Computed values

GaN, Va_N–Zn_Ga, total spin moment of 0 μB in the +2 charge state and 1 μB in the +1 charge state
functional: HISS
remark: one charge is never the lowest (negative U); such values missed their lab check
vertical emission energy for recombination of a conduction band electron with the defect in charge state +2: 1.60 eV
optical ionization energy (vertical) for electron detrapping from charge +1: 3.59 eV
Eem for hole capture at q = +1 (vertical, if radiative): 0.47 eV
vertical photoionisation energy for hole release from charge state +2: 2.46 eV